DFT results

* HfNbC2 [P4/mmm], (110) surface, 9.1 Å film: PBE N(E) within ~0.2 eV of E_F 0.236 states/eV per atom
* trimanganese silicide (110) surface [No. 225], 5.9-Å-thick slab: PBEsol (remark: doubtful) N(E) within ~0.2 eV of E_F 0.904 states/eV per atom, near-E_F spin polarization 8.47 %, largest local spin magnetic moment μ_spin 2.287 μ_B
* ZrTiN2 [R-3m], (10-10) surface, 4.5 Å film: LDA N(E) within ~0.2 eV of E_F 0.498 states/eV per atom
* iron monoboride (001) surface [No. 63], 7.4-Å-thick slab: LDA N(E) within ~0.2 eV of E_F 0.812 states/eV per atom, near-E_F spin polarization -62.63 %, largest local spin magnetic moment μ_spin 1.535 μ_B
* NbZrC₂ (101̄0) surface [No. 166], 3.7-Å-thick slab: PBEsol N(E) within ~0.2 eV of E_F 0.320 states/eV per atom
* CuBi (112̄0) surface [No. 194], 4.4-Å-thick slab: PBE N(E) within ~0.2 eV of E_F 0.327 states/eV per atom
* hafnium carbide, film, in (110) orientation,, thickness ≈ 14 Å: LDA (remark: doubtful) N(E) within ~0.2 eV of E_F 0.316 states/eV per atom
* gold (111) surface, 16.5-Å-thick slab: PBEsol N(E) within ~0.2 eV of E_F 0.301 states/eV per atom
* zirconium ditelluride [No. 164], two-dimensional (2D) nanosheet, 4L: WC N(E) within ~0.2 eV of E_F 0.338 states/eV per atom
* ordered In₀.₅Ga₀.₅O [No. 156], two-dimensional (2D) nanosheet, 1-layer slab: LDA N(E) within ~0.2 eV of E_F 0.123 states/eV per atom
* TiPBr [No. 59], two-dimensional (2D) nanosheet, 2L: optB88-vdW N(E) within ~0.2 eV of E_F 0.185 states/eV per atom
* LuS, (001) film, about 11 Å thick, with Y for the outermost Lu: PBEsol N(E) within ~0.2 eV of E_F 0.478 states/eV per atom
* GaFe₂N (100) surface [No. 4], 8.1-Å-thick slab: PBEsol N(E) within ~0.2 eV of E_F 0.688 states/eV per atom, near-E_F spin polarization -32.24 %, largest local spin magnetic moment μ_spin 2.200 μ_B
* 4Hb-TaSe2 [P63/mmc], sheet, 2 layers: optB86b-vdW N(E) within ~0.2 eV of E_F 0.680 states/eV per atom
* MnNi2, (110) film, about 8 Å thick: PBEsol N(E) within ~0.2 eV of E_F 1.139 states/eV per atom, near-E_F spin polarization -28.09 %, largest local spin magnetic moment μ_spin 3.732 μ_B
* PbAu₂BaO₄ (010) surface [No. 12], 5.7-Å-thick slab: PBE N(E) within ~0.2 eV of E_F 0.601 states/eV per atom
* CoRu₃ (100) surface [No. 44], 4.0-Å-thick slab: PBE N(E) within ~0.2 eV of E_F 1.385 states/eV per atom, near-E_F spin polarization 2.72 %, largest local spin magnetic moment μ_spin 1.684 μ_B
* indium antimonide, film, in (100) orientation,, thickness ≈ 12 Å, P substituted for the outermost Sb: rVV10 N(E) within ~0.2 eV of E_F 0.461 states/eV per atom
* α-lanthanum (0001) surface, 21.2-Å-thick slab: PBE N(E) within ~0.2 eV of E_F 1.578 states/eV per atom
* LaIn3 [Pm-3m], (111) surface, 5.5 Å film: PBE N(E) within ~0.2 eV of E_F 0.549 states/eV per atom
* AlAg₂Mg (110) surface [No. 225], 4.6-Å-thick slab: PBE+D3 N(E) within ~0.2 eV of E_F 0.289 states/eV per atom
* ruthenium, film, in (101̄0) orientation,, thickness ≈ 9 Å: PBE N(E) within ~0.2 eV of E_F 1.249 states/eV per atom
* vanadium nitride (110) surface [No. 216], 10.8-Å-thick slab: PBEsol N(E) within ~0.2 eV of E_F 0.795 states/eV per atom
* Cu3Al4 [C2/m], (100) surface, 4.4 Å film: PBE N(E) within ~0.2 eV of E_F 0.365 states/eV per atom
* Co₂YB₂ [No. 139]: PBE N(E) within ~0.2 eV of E_F 0.340 states/eV per atom
* Ru₉Nb₂Ta (0001) surface [No. 164], 20.0-Å-thick slab: LDA N(E) within ~0.2 eV of E_F 1.086 states/eV per atom
* PtVSSe₃ [No. 6]: LDA (remark: doubtful) N(E) within ~0.2 eV of E_F 0.467 states/eV per atom, near-E_F spin polarization 47.20 %
* FeSi-type PtAl (001) surface, 9.7-Å-thick slab: revPBE N(E) within ~0.2 eV of E_F 0.284 states/eV per atom
* D03-ordered CoFe₃ (110) surface, 8.0-Å-thick slab: PBE N(E) within ~0.2 eV of E_F 0.772 states/eV per atom, near-E_F spin polarization -39.85 %, largest local spin magnetic moment μ_spin 2.750 μ_B
* AgCuAl [I4mm]: PBE+D3(BJ) N(E) within ~0.2 eV of E_F 0.231 states/eV per atom, average v_F 10.92 10⁵ m/s
* Al₄Ni (101̄1) surface [No. 166], 7.3-Å-thick slab: PBE N(E) within ~0.2 eV of E_F 0.467 states/eV per atom
* L12 TaCo3 [Pm-3m], (111) surface, 6.2 Å film: MS2 N(E) within ~0.2 eV of E_F 0.903 states/eV per atom